Simulation summary

r²SCANh run on tungsten aluminum bismuth phosphide WAl₃₁Bi₁₆P₁₆ in C2 (remark: the magnetic order is undecided) finished: largest atomic moment = 0.57 μB, magnetisation = 0.01 T
the study of a defect (r²SCAN, against HSE06's band edges) run on bismuth magnesium oxide Bi₂MgO₅ in Pbca, molybdenum incorporated on the bismuth sublattice finished: defect's formation energy in mid-gap, under the growth that favours it = 0.22 eV
HSE06 run on Ga₅As₃Te₃ in Cm finished: theoretical least direct gap = 0.85 eV, theoretical band gap with spin-orbit coupling = 0.71 eV, density = 5.44 g/cm³, energy above competing phases = 27 meV/atom
the study of a defect (r²SCAN, against HSE06's band edges) run on β-silicon nitride in P6₃/m, interstitial lithium atom finished: defect's formation energy in mid-gap, under the growth that favours it = 1.09 eV, interstitial's formation energy in mid-gap, from its element = -0.11 eV
r²SCAN+rVV10 run on scandium mercury telluride Sc₇Hg₂Te₂ in Imm2 finished: bulk modulus = 74 GPa
r²SCAN run on aluminum iodate in P6₃ finished: shear modulus = 24 GPa, Young's modulus = 61 GPa
r²SCAN+rVV10 run on rubidium cadmium tin telluride Rb₂CdSnTe₄ in I4̄2m finished: bulk modulus = 20 GPa
r²SCAN+rVV10 run on YZr2Ga in P4/mmm finished: bulk modulus = 83 GPa